Task: estimate the LDA+U result for trigonal Ba3Ti2SnO9 in P-3m1, #164 (remark: doubtful).
Answer: electron effective mass m* 1.32 m₀

Q: What does r²SCAN give for rhombohedral ordered Mg0.5Cd0.5Se0.5Te0.5 in R3m, #160 (at a pressure of 1 GPa)?
A: The volume change is -2.174 %.

Task: estimate the PBEsol+D3+SOC result for trigonal ordered Mg0.5Zn0.5Se in P3m1, #156 (under uniaxial strain of -2% in the [0001] direction).
Answer: calculated minimum direct band gap 1.400 eV

Q: What does BEEF-vdW give for tetragonal BiInO2S in P4mm, #99?
A: The stiffness matrix element C33 is 117.3 GPa, the stiffness matrix element C44 is 5.80 GPa, the Poisson's ratio (Voigt–Reuss–Hill average) is 0.379, the longitudinal wave velocity of the polycrystalline aggregate is 3.988 km/s, the polycrystalline transverse sound velocity is 1.759 km/s and the ΘD (elastic) is 220.6 K.